wurtzite-type Ga<sub>0.75</sub>Sc<sub>0.25</sub>N with boron substituted on 2.08% of the cation sites, fully relaxed, single Ga<sub>35</sub>Sc<sub>12</sub>BN<sub>48</sub> SQS, single domain; DFT (LDA) (remark: the same calculation in r2SCAN+rVV10 missed its lab check); piezoelectric constant d33: 9.7 pm/V; piezoelectric constant d31: -3.9 pm/V; piezoelectric constant d15: -3.4 pm/V; piezoelectric constant d33,f of a clamped film (along c): 5.98 pm/V
a single Cu adatom on Cu(100) with Pb in a quarter of its top layer; r²SCAN+rVV10 (remark: this method missed its lab check on metal adatoms; the adatom is metastable, as it's lower once it enters or rearranges the surface; the added element's arrangement is assumed); adsorption energy from the free atom (negative if bound): -3.039 eV
B atom adsorbed on the Mo(321) surface; rev-vdW-DF2; shortest bond from adsorbate B to surface Mo: 2.15 Å
the Si adatom on Ni/Si-terminated MnP-type NiSi(010), ideal cut; r²SCAN + transition-state theory with r²SCAN vibrations (remark: this method missed its lab check on pure metals' adatoms; its lowest form is Si on Ni's site plus Ni adatom; this ideal face wouldn't be stable in equilibrium); log10 of the defect's own diffusion coefficient in cm²/s at 300 °C (along [100]): -8.0
a free-standing (001) film of 4 cation layers cut from monoclinic (P21/c) ZrO2, bare; HSE06 on r²SCAN+rVV10 geometries (remark: not checked against measurements); surface energy (mean of both faces): 1.4 J/m²; energy relative to the bulk monoclinic (P21/c) phase: 607.5 meV per cation; magnitude of the difference between its faces' vacuum levels: 0.00 eV
an isolated pair of neutral Ge and Sr atoms, lowest electronic state found, spin-unrestricted; scalar-relativistic r²SCAN; net number of unpaired spins (2.2 Å apart): 2
the aqueous cleavage of the Si-O bond of Si(OH)2-O in the ring Si(OH)2O(Si(OH)2O)3 (a cluster model of SiO2) by acid hydrolysis with H3O⁺, 3 further explicit waters, etchant at 1 mol/L, associative path; r²SCAN-D4/SMD//B3LYP-D4 (remark: this method missed its lab check; the change with temperature is unreliable; probably too high, as the hydronium must stay beside the bond); log10 of the Eyring rate per bond in s⁻¹ (80 °C, 1 mol/L of etchant): -0.9; log10 of the Eyring rate per bond in s⁻¹ (160 °C, 1 mol/L of etchant): -0.4
OH-terminated amorphous InGaZnO<sub>4</sub> (6.9 OH nm⁻²), Cl atom (in Cl3Ti; bonded to Ti; one of 2 alike) of the adsorbed product of the step O-H* + TiCl4 → O-TiCl3* + HCl, areal coverage of 0.86 per square nanometer; r²SCAN ΔSCF on r²SCAN+rVV10 geometries (remark: not checked against measurements; one small patch, and a learned potential made the glass; the surface is metastable, as it has a lower form; the product may have lower forms); core-level Cl 2p3/2 binding-energy shift (relative to Cl bonded to Ti in gaseous TiCl4): -2.58 eV; initial-state part of the Cl 2p3/2 shift (relative to Cl bonded to Ti in gaseous TiCl4): -1.64 eV; final-state (screening) part of the Cl 2p3/2 shift (relative to Cl bonded to Ti in gaseous TiCl4): -0.94 eV
a-Si<sub>3</sub>N<sub>4</sub> with 4.3 NH<sub>2</sub>/nm² and 4.3 NH/nm², reaction N-H* + MoO2Cl2 → N-MoO2Cl* + HCl at a full inhibitor layer of 1,2-ethanedithiol (bound by ethanedithiol + NH2* → C2H5S2* + NH3; 3.4 per nm²), 1.16 nm² periodic slab model; ωB97M-V//r²SCAN+rVV10 (remark: not checked against measurements; its edge-sharing tetrahedra may be unusually reactive; one patch of a glass that a learned potential made; the reference layer relaxed to a lower form; the slab has a lower form); transition-state energy (relative to the separated reactants): 0.80 eV; activation barrier (from the adsorbed state): 1.56 eV; reaction energy (from the separated reactants to the adsorbed products): 0.45 eV; reaction energy (from the separated reactants to the separated products): 0.42 eV
hydroxylated monoclinic HfO2(-111), with 2.3 terminal OH and 2.3 bridging OH per nm², C atom (in C4H11HfN2; bonded to 2 H, N and Hf) of the adsorbed product of the step O-Hf(NMe2)3* → O-Hf(NMe2)(NMeCH2)* + HNMe2 (earlier: Hf(NMe2)4 binds at O-H and loses NMe2 as HNMe2), coverage 0.76 per nm²; HSE06 ΔSCF on r²SCAN+rVV10 geometries (remark: its lab check passed, but had no case like this; the product may have lower forms); core-level C 1s binding energy (from the vacuum level of the adsorbate-free surface, calibrated to one measured line): 288.66 eV
amorphous SiO2 with 4.1 OH per nm², reaction OH* + benzotriazole → C6H4N3* + H2O, 1.45 nm² cell, gas at 10 Pa; transition-state theory on optB88-vdW//r²SCAN+rVV10 (remark: r2SCAN+rVV10 missed its lab check on sticking probabilities; one patch of a glass that a learned potential made; the slab has a lower form); log10 of the net rate per site in s⁻¹, ignoring competing reactions (150 °C): -3.2; log10 of the net rate per site in s⁻¹, ignoring competing reactions (250 °C): -0.2; log10 of the net rate per site in s⁻¹, ignoring competing reactions (350 °C): 0.1; log10 of the net rate per site in s⁻¹, ignoring competing reactions (450 °C): -0.2
single Mn atom on freestanding 1T-ZrS<sub>2</sub> monolayer with one S vacancy in the top S layer, at its adsorption site for approach from above, sheet supercell of 47 atoms; r²SCAN+rVV10 (remark: the spin state depends on the k-mesh); highest filled level relative to the vacuum (on the atom's side): -5.11 eV; lowest empty level relative to the vacuum (on the atom's side): -4.91 eV
CH2CH2OH adsorbed on Ru(0001) precovered with 1.3 PhEt per nm², 1.59 nm² cell, PhEt: ethylbenzene; rev-vdW-DF2 (remark: this method missed its lab check on clean surfaces); formation energy (against CH4(g), H2O(g) and H2(g)): 1.45 eV
Hf<sub>0.5</sub>Zr<sub>0.5</sub>O<sub>2</sub>-on-SiO<sub>2</sub> dielectric stack on the (001) surface of silicon, mean line of the regular O atoms inside the amorphous Hf0.5Zr0.5O2 in a stack; PBEsol on HSE06 geometries (remark: one small model of the interface); standard deviation over atoms of the initial-state O 1s shift: 0.22 eV
O interstitial in amorphous In-Ga-Zn-O (In:Ga:Zn = 2:3:1), at a site where it rests at charge 0 as a peroxide ion, with O bonded to Ga at 1.93 Å, In at 2.18 Å, In at 2.41 Å, and O bonded to Ga at 2.04 Å, Ga at 2.25 Å; DD-PBE0 (remark: a learned potential made the glass; not checked against measurements, and a related check on crystals missed; a single hole may be bound too weakly; one site in one model); transition level below conduction band (0/-1): 1.35 eV; transition level below conduction band (-1/-2): 1.89 eV; transition level above valence band (0/-1): 2.40 eV; transition level above valence band (-1/-2): 1.85 eV
rutile SnO2 [P42/mnm], N on O's site next to a vacancy of O, charge +2, spin 1/2, about C2v symmetry, nucleus: Sn with 4 O at 1.96 to 2.04 Å and 1 N at 2.07 Å, 2.07 Å from the atom with the most spin, mean of 2 alike; DD-PBE0 on HSE06 geometries (remark: the isotropic part lacks core polarization); isotropic ¹¹⁹Sn hyperfine coupling a: 435 MHz; axial ¹¹⁹Sn hyperfine coupling b (A∥ = a + 2b): 10.5 MHz
gas-phase ZnCl<sub>2</sub> + Al(CH<sub>3</sub>)<sub>3</sub> ligand-exchange product complex before dissociation into Zn(CH<sub>3</sub>)Cl and Al(CH<sub>3</sub>)<sub>2</sub>Cl, in the singlet electronic state; ωB97M-V//ωB97X-D3(BJ) (remark: not checked against measurements); enthalpy at 298 K relative to the separated reactants: -153.1 kJ/mol
clean (110) surface of tungsten, reaction Hf(NMe2)4 → Hf(NMe2)3* + NMe2* (Hf(NMe2)4 = tetrakis(dimethylamido)hafnium) at a full inhibitor layer of diethyl sulfide (bound by Et2S → C2H5S* + C2H5*; 2.7 per nm²), less one molecule per cell,, 1.48 nm² periodic slab model; rev-vdW-DF2//r²SCAN+rVV10 (remark: not checked against measurements; from a constrained structure, not a true saddle; the inhibitors move aside, over an unknown barrier; the top may be a constrained point on the way into the layer); transition-state energy (relative to the separated reactants): 0.18 eV; shift of the transition-state energy by the inhibitor (inhibited less uninhibited surface, each at its best site): 3.18 eV
gaseous TeHMe⁺, doublet, cation of: hydrido(methyl)tellurium; ωB97X-D3(BJ); Hirshfeld charge on the Te atom: 0.74 e; Hirshfeld charge on the lone H on the central Te: 0.08 e; Hirshfeld charge on the methyl ligand: 0.18 e; Hirshfeld spin population on the Te atom: 0.93; Hirshfeld spin population on the lone H on the central Te: 0.01; Hirshfeld spin population on the methyl ligand: 0.06
Zn/Si co-substituted wurtzite Al<sub>0.75</sub>Sc<sub>0.25</sub>N with cation-site fractions of 2.08% Zn and 2.08% Si, fully relaxed, single Al<sub>34</sub>Sc<sub>12</sub>SiZnN<sub>48</sub> SQS; DFT (LDA) (remark: the same calculation in r2SCAN+rVV10 missed its lab check); electromechanical coupling kt²: 17.5 %
wurtzite AlN [P63mc], Li on Al's site, charge -2, no free-carrier scattering, 1e20 defects/cm³, averaged over directions; HSE06 (partly with r²SCAN force constants) + T-matrix and Boltzmann transport (remark: the same calculation in r2SCAN missed its lab check on dopants that give free carriers; the defect's scattering is probably a little low); lattice thermal conductivity at 300 K (with only the defect's force-constant change): 190 W/(m K)
pristine tantalum (110) substrate, O atom (in CH3O; bonded to C, and to 3 Ta of the surface) of reacted MeOH (split into CH3O (on Ta) and H (on Ta)), areal coverage of 0.81 per square nanometer; r²SCAN+rVV10 (remark: other products may be lower); bond length O-C: 1.45 Å; shortest bond length O-Ta (to the surface): 2.17 Å; longest bond length O-Ta (to the surface): 2.21 Å; height above the adsorbate-free surface's top heavy atom: 1.3 Å
zinc blende GaSb, As<sub>Ga</sub>; r²SCAN+rVV10 with HSE06 band edges (remark: a further charge may be stable; a charge may not be stable); highest stable charge: 2 e
reaction Ir(CH2CHCCH2)(Cp)* → Ir(Cp)* + CH2CHCCH2* on Ir(111); harmonic transition-state theory on rev-vdW-DF2 (remark: this method missed its lab check on barriers); log10 of the forward rate constant in s⁻¹ (200 °C): 11.6; log10 of the forward rate constant in s⁻¹ (300 °C): 11.8; log10 of the forward rate constant in s⁻¹ (400 °C): 12.0; log10 of the backward rate constant in s⁻¹ (300 °C, per site at unit coverages): 8.7
amorphous In-Ga-Zn oxide (In:Ga:Zn = 5:1:3), O atom (bonded to 2 In and 2 Zn; 3.31 Å from the defect) at an O vacancy holding two H (charge 0; as two H on metals; the missing O was bonded to 2 In and 1 Zn; nearest metals In at 2.1 Å, In at 2.1 Å, Zn at 2.2 Å, In at 3.2 Å and Zn at 3.2 Å); LAK on r²SCAN geometries (remark: such values missed their lab check; a learned potential made the glass; the sign means little, as η is near 1); quadrupole coupling C_Q of ¹⁷O: 2.07 MHz
gaseous TaI5, at 10 Pa with 100 Pa N<sub>2</sub> as the bath gas; unimolecular rate theory on ωB97M-V//PBE0-D3(BJ) (remark: this method missed its lab check on main-group rates; unsure, as CCSD(T) disagrees); log10 of an upper bound on the total one-step unimolecular decomposition rate in s⁻¹ (100 °C): -4.3; log10 of an upper bound on the total one-step unimolecular decomposition rate in s⁻¹ (200 °C): -0.5; log10 of an upper bound on the total one-step unimolecular decomposition rate in s⁻¹ (300 °C): 1.7; log10 of an upper bound on the total one-step unimolecular decomposition rate in s⁻¹ (400 °C): 3.1; temperature at which an upper bound on the total one-step unimolecular decomposition rate reaches 0.01 s⁻¹: 150 °C
aqueous equilibrium [Bi(NH3)3(H2O)3]³⁺ + NH3 + H2O ⇌ [Bi(NH3)4(H2O)4]³⁺; r²SCAN-D4/SMD//B3LYP-D4 with no outer waters (remark: the same calculation in ωB97M-V/SMD missed its lab check; the method's mean absolute error on like measurements is 8.8 log units); log10 of the binding constant at 25 °C: 3.5
gaseous GeHCl, name: chlorogermylene; ωB97M-V//ωB97X-D3(BJ); vertical ionization energy: 9.64 eV
the gas-phase dissociative ionization e⁻ + TiCl4(NH3) → TiCl3(NH3)⁺ + Cl + 2 e⁻; r²SCAN-D4//ωB97X-D3(BJ) (remark: not checked against measurements); thermochemical threshold energy at 0 K: 10.64 eV
β-Ga<sub>2</sub>O<sub>3</sub>, C<sub>i</sub>, charge +3, spin 1/2, about Cs symmetry, nucleus: Ga with 4 O at 1.79 to 1.97 Å, 2.4 Å from the atom with the most spin, mean of 2 alike; hybrid DFT (HSE06) (remark: this charge is never the stable one; the isotropic part lacks core polarization); principal ⁶⁹Ga hyperfine value (smallest in size): -38.9 MHz; principal ⁶⁹Ga hyperfine value (middle in size): -49.9 MHz; principal ⁶⁹Ga hyperfine value (largest in size): -51.4 MHz
ScCl<sub>3</sub>* dissociation to ScCl<sub>2</sub>* + Cl* on the Al<sub>3</sub>Sc(111) surface exposing both Al and Sc; optB88-vdW//rev-vdW-DF2 (remark: the same calculation in rev-vdW-DF2 missed its lab check); activation barrier from the adsorbed reactant: 0.72 eV; energy of the transition state relative to the gas-phase reactant: -2.34 eV
NbO [Pm-3m], r2SCAN structure; r²SCAN + spin-orbit coupling + Boltzmann transport with a constant relaxation time (remark: the same calculation in r2SCAN missed its lab check on Hall coefficients for a constant mean free path; the mean Hall coefficient's sign depends on the scattering that is assumed); ordinary weak-field Hall coefficient at 295 K (negative if electron-like): 0.170 ×10⁻¹⁰ m³/C